Calculated properties

crystal & symmetry & case & theory & mean distance to the closest neighbouring atom [Å] & slab thickness between the outermost nuclei [Å] & shortest interatomic distance [Å] \\
\hline
CoNiAl$_{2}$ (110) surface & P4/mmm, no. 123 & 8.0 Å slab & r²SCAN & 2.416 & 6.194 & 2.372 \\
galena (lead monosulfide) & - & (001) surface plane, 15.1 Å slab & PBE & 2.860 & 11.81 & 2.815 \\
Bi$_{4}$PO$_{4}$Cl (010) surface & C2/m, no. 12 & 3.9 Å slab & PBE & 2.248 & 2.088 & 2.072 \\
LaCo2B2 & I4/mmm & (100) surface, 7.1 Å film & PBEsol & 2.115 & 5.510 & 1.907 \\